First-principles data

| Formula | Space group | Theory | Result |
|---|---|---|---|
| HfZr2S6 | #12 | r2SCAN+rVV10 | minimum hafnium–sulfur bond distance d_min 2.54 Å; minimum zirconium–sulfur bond distance d_min 2.56 Å |
| TiFeIrIn | F-43m | r²SCAN | minimum iron–indium bond distance d_min 2.71 Å; minimum iridium–indium bond distance d_min 2.71 Å; minimum titanium–iron bond distance d_min 2.71 Å |